Computed values

formula & space group & theory & transverse wave speed c$_{T}$ in a polycrystalline solid [km/s] & Debye temperature from elastic wave velocities [K] \\
\hline
Pb$_{2}$HfGeN$_{4}$ & Cm & DFT (PBEsol) & 2.203 & 289.5 \\
Al$_{2}$ZrO$_{5}$ & Cmcm & DFT (PBEsol) & 4.317 & 642.9 \\
Na$_{3}$TaSeS$_{3}$ & Cm & DFT (PBEsol) & 1.299 & 142.8 \\
Cu$_{3}$InRh$_{2}$O$_{6}$ & C2/m & PET-OMAD-S (machine-learned potential) & 2.351 & 343.8 \\
SrLuAuSTe$_{2}$ & Cmcm & DFT (PBEsol) & 1.839 & 206.4 \\
Cu$_{2}$SiSe$_{3}$ & Cmc2$_{1}$ & DFT (PBEsol) & 2.400 & 293.5 \\
Zn2Sn2Se3Te & Cm & DFT (r2SCAN) & 1.367 & 145.9 \\
Ca$_{3}$SnGe$_{2}$Te$_{6}$ & P1 & PET-MAD-S 1.6 (machine-learned potential) & 2.115 & 220.8 \\
Mg$_{2}$BeSe$_{3}$ & Cc & DFT (PBEsol) & 2.484 & 292.9 \\
Sc$_{2}$CuAgSe$_{4}$ & Cm & PET-OMat-S+D3(BJ) (machine-learned potential) & 1.967 & 237.1 \\
LuAl$_{2}$N$_{3}$ & Imm2 & HSEsol & 3.381 & 491.9 \\
HgP2 & Pna21 & DFT (PBEsol) & 2.246 & 263.9 \\